Calculated properties

CaAg (space group Cmcm), (100) surface, 4.1 Å film
functional: PBE
average nearest-neighbor distance ⟨d$_{NN}$⟩: 2.958 angstrom
extent of the slab's atomic coordinates along the surface normal: 2.171 angstrom
minimum distance between any two atoms: 2.861 angstrom

FeB-type TiSi (100) (space group Pnma, #62), slab thickness = 9.8 Å
functional: PBE
surface energy: 2.32 J/m²

AlB2P3 (space group Cmc21), (110) surface, 5.2 Å film
functional: LDA
conduction band minimum below the vacuum level: 4.79 eV

alpha-LaC$_{2}$
functional: r2SCAN+D3(BJ)
remark: doubtful: it includes the strain energy of another functional's geometry
heat of formation: -0.37 eV/atom
expt.: formation enthalpy = -17 kcal/mol (298 K)

Mg5Au (space group R32)
functional: PBEsol
a-axis length: 5.290 angstrom
c lattice constant: 14.69 angstrom

Pt3 W1 (space group I4/mmm, #139)
functional: r2SCAN
mean density of states in a window of roughly ±0.4 eV centred on E$_{F}$: 0.626 states/eV per atom

La1 Ni2 P2 (100) (space group I4/mmm, #139), slab thickness = 4.0 Å
functional: LDA
mean density of states in a window of roughly ±0.2 eV centred on E$_{F}$: 0.608 states/eV per atom

ordered SnSe$_{0.5}$Te$_{0.5}$ (space group R-3m, #166)
functional: SCAN
calculated HOMO-LUMO gap: 0.000 eV

Mo1 Nb1 W1 (010) (space group Fmm2, #42), slab thickness = 11.4 Å
functional: PET-OMat-S (machine-learned potential)
surface energy: 2.74 J/m²

Br2 Pb1, ultrathin sheet
functional: PBE
maximum phonon frequency at Γ (simulation cell): 133.5 cm-1

wurtzite GaP (11-20), slab thickness = 7.8 Å
functional: PBEsol+D3(BJ)
conduction band minimum below the vacuum level: 3.90 eV
expt.: GaP (cubic, F-43m): electron affinity = 4 eV

Cd6 Hg1 Mg5 S6 Te6 (space group P31m, #157)
functional: PBEsol+D3(BJ)
electron effective mass: 0.12 mₑ

As3 Sn4 (space group R-3m, #166), neutral vacancy on the tin sublattice (3-fold site), tin-rich, 28 atoms/cell
functional: r2SCAN+rVV10
remark: doubtful: it includes the strain energy of another functional's geometry
formation energy: 1.03 eV

Al3P2As (space group Pmn21), (100) surface, 5.9 Å film
functional: r2SCAN+D3(BJ)
calculated min. direct gap: 0.820 eV

In3PAs2 (space group I-4m2), under -1.5% of biaxial strain in the (001) plane
functional: LDA
calculated HOMO-LUMO gap: 0.000 eV

RbFe2Bi2 (space group I4/mmm)
functional: PBEsol
lowest Γ-point phonon frequency excluding acoustic modes (imaginary reported as negative): 58.33 cm-1

ordered Ga$_{0.2}$Al$_{0.8}$P (100) (space group I-4m2, #119), slab thickness = 7.8 Å
functional: r2SCAN
remark: doubtful: it includes the strain energy of another functional's geometry
surface energy: 1.01 J/m²

Bi2 Ca2 O1 Sr2 (100) (space group Imm2, #44), slab thickness = 4.8 Å
functional: r2SCAN
E$_{vac}$ − E$_{VBM}$: 2.65 eV

S3 Sn1 Sr1 (010) (space group Pnma, #62), slab thickness = 3.9 Å
functional: PBE0@PBE
calculated min. direct gap: 4.504 eV

Cs2 S3 (space group Cmc2$_{1}$, #36), arsenic-on-sulfur substitution (7-fold site), 16.7% As doping
functional: PBEsol
remark: doubtful
c lattice constant: 8.020 angstrom

Al12 Nb1 (001) (space group Im-3, #204), slab thickness = 7.6 Å
functional: PET-MAD-S 1.6 (machine-learned potential)
surface energy: 1.18 J/m²

Hf3 S1 Se4 Te1 (space group P3m1, #156), bromine-on-tellurium substitution, 1 of 4 replaced
functional: r2SCAN
remark: doubtful: it includes the strain energy of another functional's geometry
energy of substitution: -0.90 eV

C1 Si1 Ti2 (100) (space group Pmn2$_{1}$, #31), slab thickness = 7.5 Å
functional: r2SCAN+rVV10
remark: doubtful: it includes the strain energy of another functional's geometry
surface energy: 2.28 J/m²

Ni1 Pd1 Si2 (space group P2$_{1}$, #4)
functional: PBEsol
mean density of states in a window of roughly ±0.2 eV centred on E$_{F}$: 0.308 states/eV per atom

Hf1 Te3 (space group P2$_{1}$/m, #11), ultrathin sheet, 1L
functional: PBE+D3(BJ)
mean density of states in a window of roughly ±0.2 eV centred on E$_{F}$: 0.336 states/eV per atom

ordered Hf$_{0.5}$Ti$_{1.5}$N (space group Amm2, #38)
functional: PBE
remark: doubtful: it includes the strain energy of another functional's geometry
heat of formation: -1.36 eV/atom

Al2PAs (space group R3m), Ge substituting for Al (next to 1 As and 3 P), under +4.5% of biaxial strain in the (0001) plane ({111} on the underlying cubic axes), 1 in 14
functional: PBE
remark: doubtful: it includes the strain energy of another functional's geometry
energy of substitution: 1.72 eV

BaMnAu2 (space group P4/mmm), (110) surface, 7.3 Å film
functional: RPBE
work function: 2.38 eV

MoO3-II (space group P21/m), N substituting for O (site 2 of 3), 1 in 24
functional: HSE06
calculated max. energy gap near E$_{F}$: 2.493 eV
calculated HOMO-LUMO gap: 2.493 eV
net spin magnetic moment per cell: 1 μB
maximum atom-resolved spin moment: 0.634 μB
expt.: undoped MoO3 (Pnma): band gap = 2.9 eV (crystalline)

Ga1 In1 Pt1 (space group F-43m, #216), palladium-on-platinum substitution, 1 of 8 replaced
functional: PBEsol
energy of substitution: 0.25 eV

ordered GaP$_{0.8}$As$_{0.2}$ (space group Cm, #8)
functional: PBEsol
a-axis length: 6.705 angstrom
b: 3.886 angstrom
c lattice constant: 15.96 angstrom
density: 4.415 g/cm³
average nearest-neighbor distance ⟨d$_{NN}$⟩: 2.360 angstrom
mean separation ⟨d⟩ between phosphorus and its 4 closest neighbors: 2.364 angstrom

Sb2 Sn2 Ti3 (110) (space group C2/m, #12), slab thickness = 8.0 Å
functional: PBE
mean density of states in a window of roughly ±0.2 eV centred on E$_{F}$: 0.933 states/eV per atom